PBEsol ΔSCF on r²SCAN+rVV10 geometries run on bare monoclinic ZrO2(-111), surface Zr atom (bonded to 6 O, and to Si of the adsorbate; 0.9 Å below the adsorbate-free surface's top heavy atom) beside reacted Si2H6 (split into SiH3 (on O) and SiH3 (on Zr)), coverage 0.75 per nm² (remark: its lab check passed, but had no case like this; other products may be lower; less sure for a transition metal in a compound) finished: Zr 3d5/2 relative binding energy (substrate line set to zero) = -0.36 eV
PBEsol ΔSCF on r²SCAN+rVV10 geometries run on OH-terminated α-cristobalite SiO2(101) bearing 4.9 single Si–OH groups per square nanometer, Zr atom (in C6H20HfN3O3Zr; bonded to 2 O and 3 N) of the adsorbed product of the step Hf-O-H* + Zr(NMe2)4 → Hf-O-Zr(NMe2)3* + HNMe2 (earlier: HfCl4 binds at O-H and loses Cl as HCl, then H2O replaces the grafted group's Cl with OH, releasing HCl (three times)), coverage 0.61 × 10¹⁴ cm⁻² (remark: not checked against measurements; the product may have lower forms; less sure for a transition metal in a compound) finished: core-level Zr 3d5/2 binding-energy shift (relative to Zr bonded to 4 N in gaseous Zr(NMe2)4) = 0.68 eV
RPBE ΔSCF on r²SCAN+rVV10 geometries run on H/Ru(0001) (1 ML, fcc hollow), Zr atom (in C11H24N3Zr, which has no bond to the surface; bonded to 3 N and 5 C) of reacted ZrCp(NMe2)3 (turned into C11H24N3Zr (with H from the slab, with no bond to the surface)), coverage 0.99 × 10¹⁴ cm⁻² (remark: not checked against measurements; other products may be lower; a charge-transfer final state, so the main line may lie higher; less sure for a transition metal in a compound) finished: core-level Zr 3d5/2 binding-energy shift (relative to Zr bonded to 3 N and 5 C in gaseous ZrCp(NMe2)3, after adding the adsorbate-free surface's work function) = 0.67 eV
r²SCAN ΔSCF on r²SCAN+rVV10 geometries run on a-InGaZnO4 with OH coverage of 6.9 nm⁻², Zr atom (in C8H25N4Zr; bonded to 4 N, and to 2 O of the surface) of reacted Zr(NMe2)4 (turned into C8H25N4Zr (with H from the slab, on Ga and O)), coverage 0.86 × 10¹⁴ cm⁻² (remark: not checked against measurements; one small patch, and a learned potential made the glass; the surface is metastable, as it has a lower form; other products may be lower; less sure for a transition metal in a compound) finished: core-level Zr 3d5/2 binding-energy shift (relative to Zr bonded to 4 N in gaseous Zr(NMe2)4) = 0.36 eV, initial-state part of the Zr 3d5/2 shift (relative to Zr bonded to 4 N in gaseous Zr(NMe2)4) = 1.20 eV, final-state (screening) part of the Zr 3d5/2 shift (relative to Zr bonded to 4 N in gaseous Zr(NMe2)4) = -0.84 eV
HSE06 ΔSCF on r²SCAN+rVV10 geometries run on pristine α-Al2O3(0001), Zr atom (bonded to 3 N and C, and to 3 O of the surface) of intact adsorbed ZrCp(NMe2)3, coverage 0.73 × 10¹⁴ cm⁻² (remark: not checked against measurements; partly dissociated, with a bond stretched by over 18%; at best metastable, as a reacted form is lower; less sure for a transition metal in a compound) finished: core-level Zr 3d5/2 binding-energy shift (relative to Zr bonded to 3 N and 5 C in gaseous ZrCp(NMe2)3) = 1.44 eV